DFT results

* Mg$_2$Ti$_3$Ag (space group P4/mmm): DFT (PBEsol) (remark: doubtful: it relaxed to a cell whose proportions differ from the given one's by over 8%) resistivity times mean free path, ρλ (in the basal plane) 13.43 10⁻¹⁶ Ω m², resistivity times mean free path, ρλ (along c) 27.94 10⁻¹⁶ Ω m²
* Pb$_3$SnS$_4$ (space group R$\bar{3}$m): DFT (r2SCAN) lattice constant a 4.196 Å, lattice constant c 41.12 Å, density 6.900 g/cm³, mean distance to the nearest neighbour 2.958 Å, shortest distance from S to its first shell of neighbours 2.922 Å, longest distance from S to its first shell of neighbours 2.987 Å